DFT results

Compound	Symmetry	Method	Result
orthorhombic Sc2Ba2O5	Ima2	r2SCAN	bulk elastic modulus 108 GPa
monoclinic C2H3N5O2	P2_1/c	HSE06	computed smallest direct gap 4.85 eV; computed E_g^SOC 4.82 eV
tetragonal Cs2SiBrCl5	I4mm	HSE06	computed smallest direct gap 3.99 eV; computed E_g^SOC 3.86 eV; computed direct band gap with SOC 3.86 eV
inverse Heusler CoMn2Si	-	r2SCAN	N(E_F) 0.46 per eV per atom
orthorhombic Mo2NbSi6	C222	r2SCAN	ħω_p 2.66 eV; v_F,rms 3.89 ×10⁵ m/s; product of resistivity and mean free path 28.4 ×10⁻¹⁶ Ω m²; smallest intraband plasma frequency 2.03 eV; max. plasma freq. 3.59 eV; product of bulk resistivity and mean free path (ρ_0λ) along the optimal axis 15.2 ×10⁻¹⁶ Ω m²
trigonal CaSrPCl	P3m1	r²SCAN+rVV10	electron effective mass in the ab plane 0.63 m0; electron effective mass along c 1.1 m0
cubic GaRuMnW	F-43m	r2SCAN	W 5d PDOS at E_F (states/eV/W atom) 0.18; Mn 3d PDOS at E_F (states/eV/Mn atom) 0.22; Ru 4d PDOS at E_F (states/eV/Ru atom) 0.096; Ga 4s PDOS at E_F (states/eV/Ga atom) 0.001; Ga 4p PDOS at E_F (states/eV/Ga atom) 0.021
Sr2CoScAsO3	P4/nmm	r2SCAN	bulk elastic modulus 101 GPa
monoclinic RuTlNaBr6	C2	r²SCAN+rVV10	NN Ru–Br separation 2.49 Å; NN Na–Br separation 2.87 Å; NN Tl–Br separation 3.19 Å
monoclinic KNF5	C2/m	r²SCAN+rVV10	valence-band density-of-states effective mass 9.8 m0; valence-band effective DOS at 300 K 7.7e+20 cm⁻³; energy offset ΔE to the next same-spin valence band 0.01 eV; energy offset to the valence-band maximum of the other spin channel 0.13 eV
orthorhombic NbLaSrBaO6	P222	r2SCAN	⟨V_Bader⟩(Ba) 23.6 Å³; ⟨V_Bader⟩(Sr) 17.7 Å³; ⟨V_Bader⟩(La) 17.8 Å³; ⟨V_Bader⟩(Nb) 8.9 Å³; ⟨V_Bader⟩(O) 14.9 Å³
trigonal Mg2AgRb3Br9	P-3m1	r²SCAN+rVV10	E_f -1.52 eV/atom
orthorhombic Au5Cu6Si	Immm	r2SCAN	resistivity–mean free path product along the worst axis 16.7 ×10⁻¹⁶ Ω m²
monoclinic Zn11PdMg17	Cm	r2SCAN	mean Bader effective charge Q_B of Mg 1.42 e; mean Bader effective charge Q_B of Pd -3.21 e; mean Bader effective charge Q_B of Zn -1.90 e
Ta2VMn	P4/mmm	r2SCAN	⟨V_Bader⟩(Ta) 16.8 Å³; ⟨V_Bader⟩(V) 12.4 Å³; ⟨V_Bader⟩(Mn) 14.1 Å³
orthorhombic BeKP	Pnma	r²SCAN shifted to the HSE06 gap	direct absorption onset at α = 1 μm⁻¹ 3.16 eV; computed E_onset − E_g 0.37 eV; direct absorption onset at α = 10 μm⁻¹ 3.20 eV; absorption coefficient at 589 nm from direct transitions 0.00 per μm; maximum theoretical PV efficiency for a 0.5-micrometer-thick absorber (direct absorption only) 3.4 %